{"formula": "Cu2Mg11S12", "sg": "#164", "xc": "r2SCAN+rVV10", "work of adhesion to Ag(001) (r2SCAN+rVV10) [J m⁻²]": 0.84, "r2SCAN+rVV10 wetting ratio with Ag(001)": 0.33}
{"formula": "boron nitride", "sg": "#216", "case": "partner: Ag(001)", "xc": "r2SCAN+rVV10", "work of adhesion to Ag(001) (r2SCAN+rVV10) [J m⁻²]": 0.60, "r2SCAN+rVV10 wetting ratio with Ag(001)": 0.23, "Ag(001) interface energy σ_int from r2SCAN+rVV10 [J m⁻²]": 3.99}
{"formula": "PbHfO4", "sg": "P2/c", "case": "partner: Ag(001), face: (1 0 -1)", "xc": "r2SCAN+rVV10", "work of adhesion to Ag(001) (r2SCAN+rVV10) [J m⁻²]": 1.81, "r2SCAN+rVV10 wetting ratio with Ag(001)": 0.71, "Ag(001) interface energy σ_int from r2SCAN+rVV10 [J m⁻²]": 1.00}
{"formula": "BiGaHf2O8", "sg": "#3", "case": "partner: Ag(001)", "xc": "r2SCAN+rVV10", "work of adhesion to Ag(001) (r2SCAN+rVV10) [J m⁻²]": 2.07, "r2SCAN+rVV10 wetting ratio with Ag(001)": 0.81}
{"formula": "PbHf2O6", "sg": "#136", "case": "partner: Ag(001)", "xc": "r2SCAN+rVV10", "work of adhesion to Ag(001) (r2SCAN+rVV10) [J m⁻²]": 1.66}
{"formula": "WTe3O12", "sg": "#2", "case": "partner: Ag(001), face: (1 1 0)", "xc": "r2SCAN+rVV10", "work of adhesion to Ag(001) (r2SCAN+rVV10) [J m⁻²]": 2.01, "r2SCAN+rVV10 wetting ratio with Ag(001)": 0.79, "Ag(001) interface energy σ_int from r2SCAN+rVV10 [J m⁻²]": 0.75}
{"formula": "columbite-type tin dioxide", "case": "partner: Ag(001)", "xc": "r2SCAN+rVV10", "work of adhesion to Ag(001) (r2SCAN+rVV10) [J m⁻²]": 1.40, "r2SCAN+rVV10 wetting ratio with Ag(001)": 0.55, "Ag(001) interface energy σ_int from r2SCAN+rVV10 [J m⁻²]": 1.60}